Simulation summary

At the derived from AMSET without the carriers' screening of phonons (r²SCAN's bands fitted to HSE06's, with spin-orbit coupling), and from the phonons' Boltzmann equation (r²SCAN+rVV10) level, Cd4ZnTe5 (R3m) shows a dimensionless figure of merit at 600 K, optimized over hole concentration, with the phonon thermal conductivity scaled from 300 K of 0.277.

At the derived from AMSET without the carriers' screening of phonons (r²SCAN's bands fitted to HSE06's, with spin-orbit coupling), and from the phonons' Boltzmann equation (r²SCAN+rVV10) level, Be5Te3Se2 (I-4m2) shows a dimensionless figure of merit at 600 K, optimized over hole concentration, with the phonon thermal conductivity scaled from 300 K of 0.0368.

At the derived from AMSET without the carriers' screening of phonons (r²SCAN's bands fitted to HSE06's, with spin-orbit coupling), and from the phonons' Boltzmann equation (r²SCAN) level, AgZnGaS3 (Cm) shows a dimensionless figure of merit at 600 K, optimized over hole concentration, with the phonon thermal conductivity scaled from 300 K of 0.282.

At the derived from AMSET without the carriers' screening of phonons (r²SCAN's bands fitted to HSE06's, with spin-orbit coupling), and from the phonons' Boltzmann equation (r²SCAN+rVV10) level, Ag2ZnSiTe4 (I-4) (temperature: 600, bands: hse06, carriers: holes, doping: 19) shows a dimensionless figure of merit at 600 K, optimized over hole concentration, with the phonon thermal conductivity scaled from 300 K of 1.03.

According to derived from AMSET without the carriers' screening of phonons (r²SCAN's bands fitted to HSE06's, with spin-orbit coupling), and from the phonons' Boltzmann equation (r²SCAN+rVV10), Zn4SeS3 (R3m) has a dimensionless figure of merit at 600 K, optimized over hole concentration, with the phonon thermal conductivity scaled from 300 K of 0.023.

At the derived from AMSET without the carriers' screening of phonons (r²SCAN's bands fitted to HSE06's, with spin-orbit coupling), and from the phonons' Boltzmann equation (r²SCAN+rVV10) level, chalcopyrite Ga2AsP (I-42d) shows a dimensionless figure of merit at 600 K, optimized over hole concentration, with the phonon thermal conductivity scaled from 300 K of 0.114.

According to derived from AMSET without the carriers' screening of phonons (r²SCAN's bands fitted to HSE06's, with spin-orbit coupling), and from the phonons' Boltzmann equation (r²SCAN+rVV10), MgCN2 (R-3m) has a dimensionless figure of merit at 600 K, optimized over hole concentration, with the phonon thermal conductivity scaled from 300 K of 0.0254.

According to derived from AMSET without the carriers' screening of phonons (r²SCAN's bands fitted to HSE06's, with spin-orbit coupling), and from the phonons' Boltzmann equation (r²SCAN), Ag2In2TeS3 (C2) has a dimensionless figure of merit at 600 K, optimized over hole concentration, with the phonon thermal conductivity scaled from 300 K of 0.62.

At the derived from AMSET without the carriers' screening of phonons (r²SCAN's bands fitted to HSE06's, with spin-orbit coupling), and from the phonons' Boltzmann equation (r²SCAN+rVV10) level, Sr5P8 (C2/m) shows a dimensionless figure of merit at 600 K, optimized over hole concentration, with the phonon thermal conductivity scaled from 300 K of 0.137.

According to derived from AMSET without the carriers' screening of phonons (r²SCAN's bands fitted to HSE06's, with spin-orbit coupling), and from the phonons' Boltzmann equation (r²SCAN), pyroxene-type BiGaO3 has a dimensionless figure of merit at 600 K, optimized over hole concentration, with the phonon thermal conductivity scaled from 300 K of 0.105.

According to derived from AMSET without the carriers' screening of phonons (r²SCAN's bands fitted to HSE06's, with spin-orbit coupling), and from the phonons' Boltzmann equation (r²SCAN), Rb2Mg2S3 (C2/m) has a dimensionless figure of merit at 600 K, optimized over hole concentration, with the phonon thermal conductivity scaled from 300 K of 0.109.

At the derived from AMSET without the carriers' screening of phonons (r²SCAN's bands fitted to HSE06's, with spin-orbit coupling), and from the phonons' Boltzmann equation (r²SCAN+rVV10) level, tetragonal TlInTe2 (I4/mcm) shows a dimensionless figure of merit at 600 K, optimized over hole concentration, with the phonon thermal conductivity scaled from 300 K of 0.591.

According to derived from AMSET without the carriers' screening of phonons (r²SCAN's bands fitted to HSE06's, with spin-orbit coupling), and from the phonons' Boltzmann equation (r²SCAN), ScNbNi2Ge2 (R3m) has a dimensionless figure of merit at 600 K, optimized over hole concentration, with the phonon thermal conductivity scaled from 300 K of 0.356.

According to derived from AMSET without the carriers' screening of phonons (r²SCAN's bands fitted to HSE06's, with spin-orbit coupling), and from the phonons' Boltzmann equation (r²SCAN), Ag2InAlO4 (P-3m1) has a dimensionless figure of merit at 600 K, optimized over hole concentration, with the phonon thermal conductivity scaled from 300 K of 0.137.

According to derived from AMSET without the carriers' screening of phonons (r²SCAN's bands fitted to HSE06's, with spin-orbit coupling), and from the phonons' Boltzmann equation (r²SCAN), Cu2ZnSiTe2S2 (C2) has a dimensionless figure of merit at 600 K, optimized over hole concentration, with the phonon thermal conductivity scaled from 300 K of 0.356.

According to derived from AMSET without the carriers' screening of phonons (r²SCAN's bands fitted to HSE06's, with spin-orbit coupling), and from the phonons' Boltzmann equation (r²SCAN), wolframite-type ScTaO4 has a dimensionless figure of merit at 600 K, optimized over hole concentration, with the phonon thermal conductivity scaled from 300 K of 0.057.